First-principles data

Zn2TeS in #33, (120)-oriented surface
functional: r2SCAN+rVV10
γ_surf: 0.5 J/m²

Mg4ZnSe5 in P21, (001) surface
functional: r2SCAN
γ_surf: 0.5 J/m²

Mg2Rh3Al in #65
functional: r2SCAN
heat of formation: -0.7 eV/atom

LuBi3O6 in #148
functional: HSE06
theoretical lowest direct bandgap: 3.58 eV

Li2Zn2Mo3O12 in #62, neutral point defect V_Zn
functional: r2SCAN+U
change in total supercell magnetisation on introducing a vacancy: 1.86 Bohr magnetons

Mn3CoSi4 in R3, (01-12) surface
functional: r2SCAN
γ_surf: 1.8 J/m²

Ta6MoFe in #139
functional: r2SCAN
calculated density: 15.29 g/cm^3
energy relative to competing phases: 37 meV atom⁻¹
cohesion energy: 7.31 eV/atom
D(EF): 0.68 per eV per atom

scheelite-type barium tungstate in #88
functional: G₀W₀@r2SCAN
bandgap calculated with G0W0: 7.34 eV

Hf2MoTl in #123, (001)-oriented surface
functional: r2SCAN
adsorption energy of the undissociated NH3 molecule with the r²SCAN meta-GGA: -1.01 eV

Mg3ZnTe4 in #121
functional: DD-r2SCANH with spin-orbit coupling
theoretical band-gap energy: 3.4 eV

thallium(III) selenide (Tl2Se3) in #169
functional: r2SCAN
volume per atom: 31 A^3/atom

La5PTe4 in #139
functional: r2SCAN
calculated density: 6.22 g/cm^3
energy relative to competing phases: 37 meV atom⁻¹
cohesion energy: 5.05 eV/atom
D(EF): 0.55 per eV per atom

In11VW12O48 in #65
functional: r2SCAN+U
remark: the magnetic order is undecided
highest magnetic moment on any atom: 1.58 Bohr magnetons
magnetic polarization J: 0.19 T
magnetic energy difference ΔE = E_other − EFM (lowest-energy other order): 0.0 meV per magnetic atom

Fe5Ni3 in #123, (104)-oriented surface
functional: r2SCAN
work function Φ: 4.8 eV

Ga3AlP4 in #215, point defect Mg_Al
functional: the study of a defect (r2SCAN, against HSE06's band edges)
ΔEf of the defect at midgap under optimal growth conditions for its formation: 0.56 eV

Co2FeAl in #225, (110)-oriented surface
functional: r2SCAN
work function Φ: 4.8 eV